## α-quartz SiO2(0001) with a surface F density of 9.7 nm⁻², etch step (*O)SiF3 + HCl(g) → *OH + SiClF3(g) (HCl breaking the last Si-O back bond; once the site has reacted with 1 HF), 1.44 nm² slab model
HSE06-D3(BJ)//r2SCAN+rVV10 with a ωB97M-V cluster correction results
remark: not checked against measurements
adsorption energy before reaction (negative if bound): -0.20 eV
reaction energy (from the separated reactants to the separated products): 0.42 eV
reaction energy (from the separated reactants to the adsorbed products, before desorption): -0.01 eV
desorption energy of the gaseous product: 0.43 eV

## Si(110):H, reaction Si3H8(g) + H* → Si2H5* + SiH4(g) (exchange with a surface group; the molecule's Si atom gives one of its own H atoms to the leaving group, and takes the surface's) at a surface Si atom, lateral cell area of 1.25 nm²
ωB97M-V//r2SCAN+rVV10 with a CCSD(T) cluster correction results
remark: not checked against measurements
adsorption energy before reaction (negative if bound): -0.41 eV
reaction energy (from the separated reactants to the separated products): -0.31 eV
reaction energy (from the separated reactants to the adsorbed products, before desorption): -0.50 eV
desorption energy of the gaseous product: 0.19 eV